DFT results

[DFT-PBEsol] monoclinic Y₂Sc₃InN₆ (C2/m, monoclinic), V_Sc⁰ center (site 1 of 2), 24-atom supercell: computed widest gap near the Fermi level = 0.960 eV, computed gap between filled and empty levels = 0.000 eV
[rev-vdW-DF2] trigonal Pt₃SSe₅ (P3m1, trigonal), Sb_Se center (site 3 of 5), x_Sb = 5%: lattice constant a = 3.766 Å, lattice constant c = 14.83 Å, mean distance from the doped site to its 3 nearest neighbours = 2.648 Å, change in volume per atom = 0.430 %
[PW91] wurtzite CuCl (P63mc), (11-20) surface, 7.7 Å film: surface energy = 0.07 J/m²
[DFT-PBEsol] GaAlO3 (R32), neutral F interstitial, 40-atom cell, from the pure elements: formation energy = 2.66 eV
[WC] trigonal Si₂CGe (P3m1, trigonal), (112̄0) facet, 6.8 Å thick layer (remark: doubtful: the gap is so narrow that the bands may be crossed or inverted): computed band gap = 0.08 eV
[DFT-PBE] Zintl phase NaIn, (001) facet, 7.4 Å thick layer: work function = 3.07 eV
[DFT-PBEsol] tetragonal EuPd₂Si₂ (I4/mmm, tetragonal), (100) facet, 4.2 Å thick layer: net magnetic moment = 1.39 μB per atom
[MACE-MPA-0 (machine-learned potential)] rhombohedral InScO₃ (R3c, rhombohedral), (112̄0) facet, 8.1 Å thick layer: surface energy = 1.31 J/m²
[DFT-HSE06] tetragonal In₃AsSb₂ (I4̄m2, tetragonal), V_As⁰ center, 30-atom supercell: largest spin moment on one atom = 0.038 μB
[rev-vdW-DF2] MoMn2Si (Fm-3m), neutral Si vacancy, 32-atom cell (remark: doubtful): density of states within about 0.4 eV of the Fermi level = 0.704 states/eV per atom
[DFT-PBE] AlGa5N6 (P31m): density = 5.497 g/cm³, mean distance to the nearest neighbour = 1.940 Å, lattice constant a = 5.547 Å, lattice constant c = 5.211 Å, mean distance from Ga to its 4 nearest neighbours = 1.970 Å
[DFT-r2SCAN] Mg3La (Fm-3m), Ca substituting for La, 1 in 8 (remark: doubtful): density of states within about 0.4 eV of the Fermi level = 0.442 states/eV per atom